Compound & Case & Theory & Remark & Coating-induced spin moment change of the ferromagnetic slab [μB per molecule] \\
\hline
bare (111)-oriented nickel surface & ordered monolayer of the alkyne C8H6 (R-C≡CH → RCC* + ½ H2, R = phenyl), coverage 3.21 molecules nm⁻², 1 per surface cell & optB88-vdW on rev-vdW-DF2 geometries & not checked against measurements; uncertain by about 0.2 μB & -1.2 \\